Calculated properties

[r2SCAN] YF3 (space group P63/mmc): principal component of the electric field gradient at the yttrium site = -3.20 ×10²¹ V/m², (V_xx − V_yy)/V_zz at the Y site = 0.00
[r²SCAN+U] Cr2 Fe1 O8 Rb1 (space group Pnma, No. 62): principal component of the electric field gradient at the rubidium site = -1.68 ×10²¹ V/m², (V_xx − V_yy)/V_zz at the Rb site = 0.97, magnitude of e²qQ/h at the Rb site = 5.41 MHz, highest pure quadrupole resonance frequency of rubidium = 3.10 MHz, principal component of the electric field gradient at the iron site = 0.78 ×10²¹ V/m², (V_xx − V_yy)/V_zz at the Fe site = 0.24
[r2SCAN] Bi2 Li3 Pm1 (space group P-3m1, No. 164): principal component of the electric field gradient at the bismuth site = 2.61 ×10²¹ V/m², (V_xx − V_yy)/V_zz at the Bi site = 0.00, magnitude of e²qQ/h at the Bi site = 26.7 MHz, highest pure quadrupole resonance frequency of bismuth = 4.44 MHz
[r2SCAN] O1 Pd2 Zr6 (space group P21/c, No. 14): principal component of the electric field gradient at the oxygen site = -1.91 ×10²¹ V/m², (V_xx − V_yy)/V_zz at the O site = 0.80, magnitude of e²qQ/h at the O site = 1.18 MHz, highest pure quadrupole resonance frequency of oxygen = 0.323 MHz
[r2SCAN] F6 Li1 Rb2 Ru1 (space group Fm-3m, No. 225): principal component of the electric field gradient at the rubidium site = 0.99 ×10²¹ V/m², (V_xx − V_yy)/V_zz at the Rb site = 0.00, magnitude of e²qQ/h at the Rb site = 3.20 MHz, highest pure quadrupole resonance frequency of rubidium = 1.60 MHz, principal component of the electric field gradient at the lithium site = -0.053 ×10²¹ V/m², (V_xx − V_yy)/V_zz at the Li site = 0.00
[r²SCAN+rVV10] Ba3 Bi1 (space group P21/m, No. 11): principal component of the electric field gradient at the bismuth site = -22.3 ×10²¹ V/m², (V_xx − V_yy)/V_zz at the Bi site = 0.70, magnitude of e²qQ/h at the Bi site = 228 MHz, highest pure quadrupole resonance frequency of bismuth = 36.4 MHz
[r2SCAN] ordered Mg0.5Zn0.5 (space group Pnma, No. 62): principal component of the electric field gradient at the magnesium site = 0.66 ×10²¹ V/m², (V_xx − V_yy)/V_zz at the Mg site = 0.48, magnitude of e²qQ/h at the Mg site = 3.19 MHz, highest pure quadrupole resonance frequency of magnesium = 0.920 MHz, principal component of the electric field gradient at the zinc site = 3.95 ×10²¹ V/m², (V_xx − V_yy)/V_zz at the Zn site = 0.39
[r2SCAN] Ca2C2H (space group C2/c): principal component of the electric field gradient at the calcium site = -2.39 ×10²¹ V/m², (V_xx − V_yy)/V_zz at the Ca site = 0.72, magnitude of e²qQ/h at the Ca site = 2.36 MHz, highest pure quadrupole resonance frequency of calcium = 0.478 MHz, principal component of the electric field gradient at the carbon site = -6.06 ×10²¹ V/m², (V_xx − V_yy)/V_zz at the C site = 0.12
[r2SCAN] Al1 Ca1 O6 Sc1 Si1 (space group P21/c, No. 14): principal component of the electric field gradient at the silicon site = -1.92 ×10²¹ V/m², (V_xx − V_yy)/V_zz at the Si site = 0.34
[r2SCAN] B1 Pd3 Y1 (space group P4mm, No. 99): principal component of the electric field gradient at the yttrium site = -0.13 ×10²¹ V/m², (V_xx − V_yy)/V_zz at the Y site = 0.00, principal component of the electric field gradient at the boron site = -0.70 ×10²¹ V/m², (V_xx − V_yy)/V_zz at the B site = 0.00, magnitude of e²qQ/h at the B site = 0.686 MHz, highest pure quadrupole resonance frequency of boron = 0.343 MHz
[r²SCAN+rVV10] K1 S3 Si1 Tl1 (space group C2/m, No. 12): principal component of the electric field gradient at the potassium site = 1.26 ×10²¹ V/m², (V_xx − V_yy)/V_zz at the K site = 0.27, magnitude of e²qQ/h at the K site = 1.84 MHz, highest pure quadrupole resonance frequency of potassium = 0.929 MHz, principal component of the electric field gradient at the thallium site = -10.2 ×10²¹ V/m², (V_xx − V_yy)/V_zz at the Tl site = 0.21
[r2SCAN] La1 Pd1 Rh1 Sn1 (space group P-3m1, No. 164): principal component of the electric field gradient at the palladium site = 6.36 ×10²¹ V/m², (V_xx − V_yy)/V_zz at the Pd site = 0.00, magnitude of e²qQ/h at the Pd site = 102 MHz, highest pure quadrupole resonance frequency of palladium = 30.5 MHz
[r2SCAN] HfRhIn (space group Cmcm): principal component of the electric field gradient at the indium site = 11.9 ×10²¹ V/m², (V_xx − V_yy)/V_zz at the In site = 0.53, magnitude of e²qQ/h at the In site = 222 MHz, highest pure quadrupole resonance frequency of indium = 36.2 MHz
[r2SCAN] Cu1 Y1 Zr2 (space group Immm, No. 71): principal component of the electric field gradient at the copper site = 1.05 ×10²¹ V/m², (V_xx − V_yy)/V_zz at the Cu site = 0.07, magnitude of e²qQ/h at the Cu site = 5.60 MHz, highest pure quadrupole resonance frequency of copper = 2.80 MHz
[r²SCAN+U] copper oxychloride (Cu2(OH)3Cl) (space group C2/m, No. 12): principal component of the electric field gradient at the chlorine site = 2.60 ×10²¹ V/m², (V_xx − V_yy)/V_zz at the Cl site = 0.36, magnitude of e²qQ/h at the Cl site = 5.14 MHz, highest pure quadrupole resonance frequency of chlorine = 2.63 MHz
[r²SCAN+U] dicalcium manganate (Ca2MnO4) (space group I4/mmm, No. 139): principal component of the electric field gradient at the calcium site = -2.23 ×10²¹ V/m², (V_xx − V_yy)/V_zz at the Ca site = 0.00, magnitude of e²qQ/h at the Ca site = 2.20 MHz, highest pure quadrupole resonance frequency of calcium = 0.471 MHz, principal component of the electric field gradient at the manganese site = -1.75 ×10²¹ V/m², (V_xx − V_yy)/V_zz at the Mn site = 0.01
[r²SCAN+rVV10] Br5 H1 Na2 Sn1 (space group Cmc21, No. 36): principal component of the electric field gradient at the tin site = -8.28 ×10²¹ V/m², (V_xx − V_yy)/V_zz at the Sn site = 0.01, principal component of the electric field gradient at the hydrogen site = 1.72 ×10²¹ V/m², (V_xx − V_yy)/V_zz at the H site = 0.04, magnitude of e²qQ/h at the H site = 0.119 MHz, highest pure quadrupole resonance frequency of hydrogen = 0.090 MHz
[r²SCAN+rVV10] As1 Cs2 Cu1 (space group Cmcm, No. 63): principal component of the electric field gradient at the cesium site = -6.47 ×10²¹ V/m², (V_xx − V_yy)/V_zz at the Cs site = 0.13, magnitude of e²qQ/h at the Cs site = 0.536 MHz, highest pure quadrupole resonance frequency of cesium = 0.115 MHz, principal component of the electric field gradient at the copper site = -9.57 ×10²¹ V/m², (V_xx − V_yy)/V_zz at the Cu site = 0.16
[r2SCAN] Mn1 Rh3 (space group Pm-3m, No. 221): principal component of the electric field gradient at the manganese site = -0.79 ×10²¹ V/m², (V_xx − V_yy)/V_zz at the Mn site = 0.00, magnitude of e²qQ/h at the Mn site = 6.30 MHz, highest pure quadrupole resonance frequency of manganese = 1.89 MHz, principal component of the electric field gradient at the rhodium site = -1.14 ×10²¹ V/m², (V_xx − V_yy)/V_zz at the Rh site = 0.00
[r2SCAN] ScCu3Si2 (space group Immm): principal component of the electric field gradient at the scandium site = -2.16 ×10²¹ V/m², (V_xx − V_yy)/V_zz at the Sc site = 0.43, magnitude of e²qQ/h at the Sc site = 11.5 MHz, highest pure quadrupole resonance frequency of scandium = 2.42 MHz
[r2SCAN] Cu2 Ga1 Sr1 (space group Pmmn, No. 59): principal component of the electric field gradient at the strontium site = -5.08 ×10²¹ V/m², (V_xx − V_yy)/V_zz at the Sr site = 0.08, magnitude of e²qQ/h at the Sr site = 37.5 MHz, highest pure quadrupole resonance frequency of strontium = 6.24 MHz, principal component of the electric field gradient at the copper site = 5.72 ×10²¹ V/m², (V_xx − V_yy)/V_zz at the Cu site = 0.27
[r²SCAN+rVV10] C9H18N2O3S (space group P-1, No. 2): principal component of the electric field gradient at the sulfur site = -0.81 ×10²¹ V/m², (V_xx − V_yy)/V_zz at the S site = 0.70, magnitude of e²qQ/h at the S site = 1.35 MHz, highest pure quadrupole resonance frequency of sulfur = 0.730 MHz
[r2SCAN] stannite-type CuZn2GaSe4: principal component of the electric field gradient at the copper site = 1.08 ×10²¹ V/m², (V_xx − V_yy)/V_zz at the Cu site = 0.00, magnitude of e²qQ/h at the Cu site = 5.75 MHz, highest pure quadrupole resonance frequency of copper = 2.88 MHz, principal component of the electric field gradient at the zinc site = -0.141 ×10²¹ V/m², (V_xx − V_yy)/V_zz at the Zn site = 0.00
[r2SCAN] Ag3 Ca1 Mg2 (space group P4/mmm, No. 123): principal component of the electric field gradient at the calcium site = -1.47 ×10²¹ V/m², (V_xx − V_yy)/V_zz at the Ca site = 0.00, magnitude of e²qQ/h at the Ca site = 1.45 MHz, highest pure quadrupole resonance frequency of calcium = 0.312 MHz, principal component of the electric field gradient at the magnesium site = 0.22 ×10²¹ V/m², (V_xx − V_yy)/V_zz at the Mg site = 0.00
[r2SCAN] Co1 V5 (space group Cmmm, No. 65): principal component of the electric field gradient at the cobalt site = 3.23 ×10²¹ V/m², (V_xx − V_yy)/V_zz at the Co site = 0.75, magnitude of e²qQ/h at the Co site = 32.8 MHz, highest pure quadrupole resonance frequency of cobalt = 6.61 MHz
[r2SCAN] FeNi6Zn5 (space group Cmmm): principal component of the electric field gradient at the iron site = -0.81 ×10²¹ V/m², (V_xx − V_yy)/V_zz at the Fe site = 0.34
[r²SCAN+rVV10] Br6 Li1 Sn1 Tl1 (space group P-31c, No. 163): principal component of the electric field gradient at the tin site = -0.28 ×10²¹ V/m², (V_xx − V_yy)/V_zz at the Sn site = 0.00, principal component of the electric field gradient at the bromine site = 37.6 ×10²¹ V/m², (V_xx − V_yy)/V_zz at the Br site = 0.26, magnitude of e²qQ/h at the Br site = 281 MHz, highest pure quadrupole resonance frequency of bromine = 142 MHz
[r2SCAN] Pt1 Ta1 Ti2 (space group P42/mmc, No. 131): principal component of the electric field gradient at the titanium site = 3.48 ×10²¹ V/m², (V_xx − V_yy)/V_zz at the Ti site = 0.41, magnitude of e²qQ/h at the Ti site = 20.8 MHz, highest pure quadrupole resonance frequency of titanium = 4.37 MHz, principal component of the electric field gradient at the tantalum site = 18.9 ×10²¹ V/m², (V_xx − V_yy)/V_zz at the Ta site = 0.00
[r2SCAN] In5 Ru1 Y1 (space group P4/mmm, No. 123): principal component of the electric field gradient at the yttrium site = -1.19 ×10²¹ V/m², (V_xx − V_yy)/V_zz at the Y site = 0.00, principal component of the electric field gradient at the ruthenium site = 1.15 ×10²¹ V/m², (V_xx − V_yy)/V_zz at the Ru site = 0.00, magnitude of e²qQ/h at the Ru site = 12.8 MHz, highest pure quadrupole resonance frequency of ruthenium = 3.83 MHz
[r²SCAN+rVV10] Au1 Br1 I2 K1 (space group I4/mmm, No. 139): principal component of the electric field gradient at the potassium site = -0.113 ×10²¹ V/m², (V_xx − V_yy)/V_zz at the K site = 0.00, magnitude of e²qQ/h at the K site = 0.165 MHz, highest pure quadrupole resonance frequency of potassium = 0.083 MHz, principal component of the electric field gradient at the iodine site = 81.0 ×10²¹ V/m², (V_xx − V_yy)/V_zz at the I site = 0.04
[r2SCAN] Sr2TaNb4O9 (space group P4/mmm): principal component of the electric field gradient at the strontium site = -0.17 ×10²¹ V/m², (V_xx − V_yy)/V_zz at the Sr site = 0.00, magnitude of e²qQ/h at the Sr site = 1.23 MHz, highest pure quadrupole resonance frequency of strontium = 0.205 MHz, principal component of the electric field gradient at the tantalum site = -38.4 ×10²¹ V/m², (V_xx − V_yy)/V_zz at the Ta site = 0.00
[r2SCAN] Nb2Co2InSb (space group I-42d): principal component of the electric field gradient at the antimony site = 1.10 ×10²¹ V/m², (V_xx − V_yy)/V_zz at the Sb site = 0.00, magnitude of e²qQ/h at the Sb site = 14.4 MHz, highest pure quadrupole resonance frequency of antimony = 4.33 MHz